First-principles data

A neutral V<sub>Zn</sub> center (site 1 of 4) in trigonal Ca<sub>3</sub>LaZn<sub>8</sub> intermetallic (No. 143) (36 atoms/cell) was studied in LDA, where its DOS within ~0.4 eV of E<sub>F</sub> equals 0.547 states/eV per atom. A neutral B interstitial in Ag7Cu2 (C2/m) (36-atom cell, Cu-rich) was studied in HSE06 (remark: doubtful: it includes the strain energy of another functional's geometry), where its defect formation energy equals 2.08 eV. A neutral V<sub>Pt</sub> center in rhombohedral iridium platinum antimonide (IrPt<sub>3</sub>Sb<sub>8</sub>) (No. 148) (24 atoms/cell) was studied in r2SCAN, where its average outward displacement of the defect's nearest neighbors equals -0.026 Å and its largest atomic shift in the host crystal equals 0.123 Å. Within HISS, the (11-20) surface plane of trigonal strontium lanthanum zinc silicide (SrLaZn<sub>2</sub>Si<sub>2</sub>) (No. 164) (6.3 Å thick film) is found to have a WF of 3.69 eV.